First-principles data

Tetrakis(ethylmethylamido)hafnium adsorbed on a full inhibitor layer of butylphosphonic acid (bound by BuPO3H2 + OH* → PC4H10O3* + H2O; 3.4 per nm²), less one molecule per cell, on a-SiO2 with an OH site density of 4.1 sites/nm² (at a gas pressure of 10 Pa, in a 1.45 nm² simulation cell) was studied in transition-state theory on optB88-vdW//r2SCAN+rVV10 (remark: not checked against measurements; one patch of a glass that a learned potential made; the slab has a lower form; with estimated vibrations), where its log10 of the equilibrium fractional coverage by the intact molecule, ignoring reactions (250 °C) equals -1.5.
An O substitutional on P in cubic gallium phosphide (charge 0, spin 1/2, about C3v symmetry, nucleus: O with 3 Ga at 2.00 Å, part of the defect, 2.9 Å from the atom with the most spin) was studied in HSE06, where its isotropic ¹⁷O hyperfine coupling a equals -183 MHz, its axial ¹⁷O hyperfine coupling b (A∥ = a + 2b) equals -6.97 MHz, its quadrupole coupling eQVzz/h of ¹⁷O equals 6.73 MHz, its field-gradient asymmetry η equals 0.00, its net spin on the atom (in its Voronoi cell) equals 0.099 electrons and its net s spin on the atom (in its PAW sphere) equals 0.020 electrons.